{"formula": "ScRbO2", "sg": "P6_3/mmc, no. 194", "case": "Ca_Sc, 12.5% Ca doping, -4.5% biaxial strain in the (0001) plane", "xc": "DFT-PBE", "lattice constant a [Å]": 3.137, "lattice constant c [Å]": 13.15, "mean distance from the doped site to its 6 nearest neighbours [Å]": 2.259, "change in volume per atom [%]": 0.727}
{"formula": "Mo2W", "sg": "P-3m1, no. 164", "case": "Ta_W, 1 out of 9", "xc": "DFT-PBE", "density of states within about 0.4 eV of the Fermi level [states/eV per atom]": 0.552}